Task: estimate the PBEsol on r2SCAN+rVV10 geometries result for a Wulff-shaped particle of θ (C2/m) Al2O3 (bare, simple bulk/surface-energy estimate with no other terms) (remark: the same calculation in r2SCAN+rVV10 missed its lab check).
Answer: equivalent sphere diameter below which it is more stable than the α (corundum, R-3c) phase (at that phase's density) 3.9 nm